Computed values

Calculations on Al3As2Bi in Imm2 with DFT (PBEsol) yield a D_calc of 4.771 g cm⁻³, a nearest-neighbor distance averaged over all atoms of 2.501 angstrom, an a of 4.165 angstrom, a b-axis lattice constant of 12.49 angstrom, a lattice parameter c of 5.886 angstrom and a ⟨d⟩ from the Bi site to its 4 NNs of 2.703 angstrom.

Calculations on Ga3BN2P2 in Pm with N12 yield a mean atomic volume of 13.3 Å³/atom.

Calculations on WSTe in R3m (+2% biaxial strain in the (0001) plane) with HSE06+D3(BJ) yield a computed bandgap of 0.57 eV.

Calculations on MgCu4Sn in F-43m with DFT (PBEsol) (remark: without LO-TO splitting) yield a highest Γ-point phonon frequency of 317 cm-1.